PBEsol run on La₂TiGaO₆ in P4/mmm, with the lattice vectors of La₂TiScO₆ finished: net moment = 0.07 μB per atom
r²SCAN run on B2 CoHf (remark: not the ground state) finished: net moment = 0.48 μB per atom
r²SCAN run on AgCuCoSn in F-43m finished: net moment = 0.40 μB per atom
PBEsol run on K2AgCoF6 in Fm-3m, +1% biaxial strain in the (001) plane (remark: doubtful: the cells may differ in a second way, such as a distortion that only some of them made, so their differences needn't come from the stated change) finished: net moment = 0.34 μB per atom
RPBE run on FeIr₃Sn₄ in R3, +2.4% biaxial strain in (0001), no Poisson relaxation (remark: not the ground state) finished: net moment = 0.22 μB per atom
PBE run on antiperovskite Co₃InN finished: net moment = 0.57 μB per atom
PBE run on SrMnSi₂ in I4/mmm finished: net moment = 0.53 μB per atom
PW91 run on FeSn (iron monostannide) in P6/mmm, with the lattice vectors of FeGe finished: net moment = 0.61 μB per atom
LDA run on Co₅Cu in P-6m2, biaxial ε∥ = +1.5%, (0001) plane finished: net moment = 1.29 μB per atom
PBE+U run on Zn4CoGaO7 in P63/mmc finished: net moment = 0.31 μB per atom
RPBE run on Pb₂TiNbO₆ in P4/mmm finished: net moment = 0.05 μB per atom
PBE+U run on EuPtCu₁₂ in Fm-3c finished: net moment = 0.00 μB per atom
PBE run on CoCrS₂Br₂, 2D slab finished: net moment = 0.50 μB per atom
PBE run on W2NiBP2 in C2/m finished: net moment = 0.00 μB per atom
LDA run on FeI₂ (ferrous iodide) in P-3m1, -4.5% biaxial strain in (0001), no Poisson relaxation finished: net moment = 0.00 μB per atom
LDA run on CdFe₂O₄ spinel ferrite (remark: not the ground state) finished: net moment = 1.39 μB per atom